We ran DFT-r2SCAN on BaNd₂Sc₂O₇ (space group P4₂/mnm) and found that its one-dimensional r.m.s. amplitude of vibration of barium atoms at 298 K is 0.083 Å, its one-dimensional r.m.s. amplitude of vibration of neodymium atoms at 298 K is 0.065 Å, its one-dimensional r.m.s. amplitude of vibration of scandium atoms at 298 K is 0.062 Å and its one-dimensional r.m.s. amplitude of vibration of oxygen atoms at 298 K is 0.085 Å.

We ran DFT-r2SCAN on La3AsO3 (space group C2/m) and found that its one-dimensional r.m.s. amplitude of vibration of lanthanum atoms at 0 K is 0.035 Å, its one-dimensional r.m.s. amplitude of vibration of arsenic atoms at 0 K is 0.046 Å and its one-dimensional r.m.s. amplitude of vibration of oxygen atoms at 0 K is 0.061 Å.

When Sn2S3 (space group P21/m) (at 300 K) is calculated with r2SCAN+rVV10, the 3rd-order/2nd-order force ratio in percent for thermal displacements with classical statistics is 18, the percent of heat-carrying phonon scattering due to four-phonon processes is 9 and the tunnelling contribution as a percentage of thermal conductivity is 7.

When NaBaP3O9 (space group P212121) is calculated with DFT-r2SCAN, the specific heat capacity at constant volume cV (T = 298 K) is 0.577 kJ/(kg K).

When YWN₃ (space group P2₁/m) (300 K) is calculated with DFT-r2SCAN, the lattice thermal conductivity (kL) is 9.2 W m-1 K-1, the isotope-pure lattice thermal conductivity (LTC) is 9.2 W m-1 K-1, the lattice thermal conductivity at a grain size of 100 nm is 5.8 W m-1 K-1, the thermal diffusivity of the lattice is 4.7 mm²/s, the constant-volume heat capacity is 1.94 MJ/(m³ K) and the anharmonic phonon line width in % of frequency (heat-capacity-weighted average) is 2.0.

We ran HSE06+SOC on electrons in Ba2TeF2 (space group I4/mmm) and found that its max. power factor/τ (Seebeck magnitude ≥ 100 μV/K, T = 300 K) is 3.5 ×10¹⁰ W/(m K² s), its max. power factor/τ (Seebeck magnitude ≥ 100 μV/K, T = 600 K) is 12 ×10¹⁰ W/(m K² s) and its max. power factor/τ (Seebeck magnitude ≥ 100 μV/K, T = 900 K) is 28 ×10¹⁰ W/(m K² s).

When Ga₂Se₂S (space group Cc) is calculated with DFT-r2SCAN, the elastic modulus c44 is 26.3 GPa, the elastic modulus c55 is 22.1 GPa, the elastic modulus c66 is 22.7 GPa, the elastic modulus c15 is -3.3 GPa, the elastic modulus c25 is -0.6 GPa and the elastic modulus c35 is -5.2 GPa.

We ran DFT-r2SCAN on Zr3AlC2 MAX phase (space group P63/mmc) and found that its vibrational Helmholtz free energy at 50 K is 58 meV/atom, its vibrational Helmholtz free energy at 100 K is 57 meV/atom, its vibrational Helmholtz free energy at 200 K is 46 meV/atom, its vibrational Helmholtz free energy at 298 K is 28 meV/atom, its vibrational Helmholtz free energy at 600 K is -67 meV/atom and its vibrational Helmholtz free energy at 1000 K is -248 meV/atom.